Compound & Space group & Case & Method & Remark & Result \\
\hline
CaZn & R$\bar{3}$m, no. 166 & (11$\bar{2}$0) slab, d$_{slab}$ = 8.7 Å & HSEsol & - & density of states within about 0.2 eV of the Fermi level 0.728 states/eV per atom \\
Co$_{5}$Mn & P4/mmm, no. 123 & (110) slab, d$_{slab}$ = 5.2 Å & r²SCAN & - & density of states within about 0.2 eV of the Fermi level 0.576 states/eV per atom; spin polarisation near the Fermi level -63.05 %; largest spin moment on one atom 4.086 μB \\
Ag$_{3}$Co$_{2}$Cu & P3m1, no. 156 & - & BEEF-vdW & - & density of states within about 0.2 eV of the Fermi level 0.717 states/eV per atom; spin polarisation near the Fermi level -59.30 %; largest spin moment on one atom 1.764 μB \\
FeGaRhZr & F$\bar{4}$3m, no. 216 & (110) slab, d$_{slab}$ = 8.6 Å & r²SCAN & - & density of states within about 0.2 eV of the Fermi level 0.762 states/eV per atom; spin polarisation near the Fermi level -10.04 %; largest spin moment on one atom 2.566 μB \\
B$_{2}$V$_{2}$Zr & I4/mmm, no. 139 & (100) slab, d$_{slab}$ = 6.8 Å & mBEEF & - & density of states within about 0.2 eV of the Fermi level 0.828 states/eV per atom \\
PPd$_{4}$ & I4$_{1}$/a, no. 88 & (110) slab, d$_{slab}$ = 7.2 Å & LDA & - & density of states within about 0.2 eV of the Fermi level 0.517 states/eV per atom \\
CoSiZr & Pnma, no. 62 & (100) slab, d$_{slab}$ = 16.0 Å & rev-vdW-DF2 & - & density of states within about 0.2 eV of the Fermi level 0.767 states/eV per atom \\
CoNbP & Pnma, no. 62 & (100) slab, d$_{slab}$ = 12.1 Å & MS-PBEl & - & density of states within about 0.2 eV of the Fermi level 0.843 states/eV per atom \\
IrPt8 & I4/mmm & (100) surface, 8.3 Å film & optB88-vdW & - & density of states within about 0.2 eV of the Fermi level 2.091 states/eV per atom \\
Ti4PtZn & - & (101) film, about 9 Å thick & HSE03 & - & density of states within about 0.2 eV of the Fermi level 0.776 states/eV per atom \\
AlAu$_{3}$In & P2$_{1}$/m, no. 11 & (010) slab, d$_{slab}$ = 4.3 Å & PBEsol & - & density of states within about 0.2 eV of the Fermi level 0.530 states/eV per atom \\
Bi$_{2}$HgSn & R$\bar{3}$m, no. 166 & - & HSE06 & - & density of states within about 0.2 eV of the Fermi level 0.502 states/eV per atom; mean Fermi velocity 11.25 10⁵ m/s \\
PtY$_{5}$Zn$_{4}$ & P4/mmm, no. 123 & (110) slab, d$_{slab}$ = 5.0 Å & HSE06 & - & density of states within about 0.2 eV of the Fermi level 1.029 states/eV per atom \\
MnPd$_{4}$ & I4/m, no. 87 & - & HLE17 & not the ground state & density of states within about 0.2 eV of the Fermi level 0.587 states/eV per atom; spin polarisation near the Fermi level -19.76 %; largest spin moment on one atom 4.374 μB \\
CaCu$_{4}$Zn$_{2}$ & I4/mmm, no. 139 & - & HSE12s & - & density of states within about 0.2 eV of the Fermi level 0.292 states/eV per atom \\
MoSiZr & Pnma, no. 62 & (001) slab, d$_{slab}$ = 16.3 Å & HSE06 & - & density of states within about 0.2 eV of the Fermi level 0.441 states/eV per atom \\
AuIn8 & I4/mmm & (100) surface, 9.8 Å film & MS-B86bl & - & density of states within about 0.2 eV of the Fermi level 0.356 states/eV per atom \\
TaRu3Ge2 & P4/mmm & (101) surface, 11.4 Å film & LDA & - & density of states within about 0.2 eV of the Fermi level 0.551 states/eV per atom \\
AlCu$_{2}$ & Cmcm, no. 63 & (001) slab, d$_{slab}$ = 6.4 Å & LDA & - & density of states within about 0.2 eV of the Fermi level 0.391 states/eV per atom \\
bct Sn & I4/mmm, no. 139 & (001) slab, d$_{slab}$ = 16.9 Å & PBEsol & - & density of states within about 0.2 eV of the Fermi level 0.496 states/eV per atom \\
BaCu2Sb2 & P4/nmm & - & HSE06 & - & density of states within about 0.2 eV of the Fermi level 0.289 states/eV per atom \\
S$_{6}$Y$_{5}$ & C2/m, no. 12 & (010) slab, d$_{slab}$ = 17.3 Å & HSE06 & - & density of states within about 0.2 eV of the Fermi level 0.331 states/eV per atom \\
La5P4Sb & C2/m & - & vdW-DF-cx & - & density of states within about 0.2 eV of the Fermi level 0.154 states/eV per atom \\
Sr4Mg3Ag & P4/mmm & (110) surface, 14.3 Å film & PBEsol & - & density of states within about 0.2 eV of the Fermi level 0.861 states/eV per atom \\